hafnium disilicide (HfSi2) (space group Cmcm, No. 63) (C49 structure with c < a < b, shearing of (010) planes toward [001], other stresses fully relaxed) was studied in DFT (r2SCAN), where its minimum Hf–Si distance at maximum stress among atoms that are neighbors in the unstrained crystal equals 2.61 Å, its max. Hf-Si interatomic distance at max. stress (zero-strain neighbor list) equals 3.19 Å, its minimum Si–Si distance at maximum stress among atoms that are neighbors in the unstrained crystal equals 2.27 Å and its largest separation of initially neighboring silicon atoms at the highest stress reached equals 2.61 Å.